DFT results

formula	system	functional	remark	radial force constant kr between Ti and each of its 3 nearest C neighbours [eV/Å²]	radial force constant kr between Ti and each of its 3 nearest Si neighbours [eV/Å²]	Ti–C stretching force constant for the 4th to 6th nearest C atoms [eV/Å²]	Ti–Si stretching force constant for the 4th to 6th nearest Si atoms [eV/Å²]
4H-SiC	interstitial titanium, 4H, q = +2, S = 2/2	PBEsol	from a small supercell, whose images affect the defect strongly; the force constants are rough	9.7	14.1	2.7	6.0